- copper dialuminide (I4/mcm, tetragonal), Ar$_\text{i}$ migration, [001] direction (fastest transport), Ar partial pressure 1 bar, extrapolated from infinite dilution, compounds not considered: r2SCAN+rVV10 + harmonic transition-state theory on rescaled r2SCAN geometries and vibrations (remark: not checked against measurements; the small cell strains the interstitial, raising its energy; the small cell strains the saddle, raising its energy; one saddle of the network is mostly a move of host atoms, with an assumed prefactor) log10 permeability in atoms/(m·s) at 100 °C -71.9, log10 permeability in atoms/(m·s) at 400 °C -33.2, log10 permeability in atoms/(m·s) at 800 °C -15.3
- parallel-stacked bilayer H-MoTe$_{2}$ sliding from AbA BcB to AbA CaC, strain: +2% biaxial, stacking order: bottom → top, anions: uppercase: rev-vdW-DF2 (remark: the same calculation in r2SCAN+rVV10 missed its lab check; sensitive to the choice of valence shells) shear domain-wall width w from the Frenkel-Kontorova (FK) model 2.95 nm
- 4H-silicon carbide (P6$_{3}$mc, hexagonal), Co$_\text{Si}$ defect, 4H polytype, charge -2, spin 3/2, on the hexagonal site of Si, about C3v symmetry, nucleus: C with 4 Si at 1.87 to 1.90 Å, 4.77 Å from the atom with the most spin, mean of 9 alike: r2SCAN on HSE06 geometries Voronoi atomic spin population ρ 0.011 electrons
- β-Ga2O3 (C2/m), Ta on Ga's site, on the 4i site with 6 O neighbours at a mean 2.00 Å, in the growth that favours it most, with chemical potentials relative to the elements of -2.49 eV for Ta and -0.17 eV for Ga: r2SCAN with HSE06 band edges (remark: a lower state may be missing; not checked against measurements) formation energy in the +2 charge state with the Fermi level at the valence band maximum -5.63 eV, defect formation enthalpy with the Fermi energy at midgap -1.43 eV
- Cu at the (10-13)[1-210] symmetric tilt grain boundary in hcp Ru, substituting for Ru, 1.5 solute atoms per nm²: r2SCAN meta-GGA nearest-neighbour Cu–Ru spacing (minimum) 2.50 angstrom, copper solute charge by Bader partitioning 0.05 e, increase in normal expansion over the pure, solute-free grain boundary -0.02 angstrom
- amorphous SiO$_{2}$ with 4.1 OH/nm², reaction O-H* + Hf(OiPr)4 → O-Hf(OiPr)3* + iPrOH (Hf(OiPr)4 = tetraisopropoxohafnium) at a full inhibitor layer of (dimethylamino)trimethylsilane (bound by SiMe3(NMe2) + H* → SiC3H9* + C2H7N; 2.8 per nm²), less one molecule per cell,, 1.45 nm² surface unit cell, gas-phase pressure of 10 Pa: transition-state theory on HSE06-D3(BJ)//r2SCAN+rVV10 (remark: not checked against measurements; crowded by its periodic images; from a constrained structure, not a true saddle; one patch of a glass that a learned potential made; the slab has a lower form; with estimated vibrations) Arrhenius activation energy at 250 °C, relative to the adsorbed state 0.19 eV, log10 k$_{fwd}$ (k$_{fwd}$ in s⁻¹, adsorbed reactant) at 250 °C 9.0
- AsCV$_{2}$ (P6$_{3}$/mmc, hexagonal), structure optimized with r2SCAN: r2SCAN + Boltzmann transport with a constant mean free path (remark: not checked against measurements) orbital MR (B ⊥ I, Bλ = 100 T nm, three-axis average) 0.70 %, orbital MR (B ⊥ I, Bλ = 1000 T nm, three-axis average) 25 %, longitudinal orbital magnetoresistance Δρ/ρ at Bℓ = 100 T nm, averaged over three axes 0.33 %, longitudinal orbital magnetoresistance Δρ/ρ at Bℓ = 1000 T nm, averaged over three axes 11 %
- free pair of neutral ruthenium and mercury atoms, lowest-lying state found, unrestricted orbitals: scalar-relativistic r2SCAN (remark: spin-contaminated, so the true ground state's may differ) net unpaired electron count at an internuclear distance of 1.3 Å 2
- free pair of neutral sulfur and antimony atoms, lowest potential curve found, separated-atom asymptote set to zero: scalar-relativistic CCSD(T) (remark: not checked against measurements) interaction potential at an internuclear distance of 1.5 Å 15.41 eV, interaction potential at an internuclear distance of 1.6 Å 8.329 eV, interaction potential at an internuclear distance of 1.8 Å 0.511 eV, interaction potential at an internuclear distance of 2 Å -2.509 eV, interaction potential at an internuclear distance of 2.2 Å -3.268 eV
- gas-phase dissociative electron attachment e⁻ + GaMeI2 → GaI2⁻ + CH3: ωB97M-V//ωB97X-D3(BJ) (remark: not checked against measurements) 0 K thermochemical limit for the reaction -0.24 eV
- titanium nitride (Fm$\bar{3}$m, cubic), substrate-free layer, 0.37 nm thick, parallel to the (111) plane, atomic layers: 3, termination: Ti on both faces: RPBE on rescaled r2SCAN geometries (remark: this method missed its lab check on elements' work functions) workfunction ϕ 4.36 eV
- disordered RuO$_{2}$/Ru(0001) with 3.8 OH nm⁻², a stand-in for ruthenium's native oxide, reaction H2 → H* + H*, 1.57 nm² supercell: rev-vdW-DF2//r2SCAN+rVV10 (remark: not checked against measurements; its electronic state is in doubt; one patch of a glass that a learned potential made) energy change of reaction from isolated reactants to adsorbed products -0.51 eV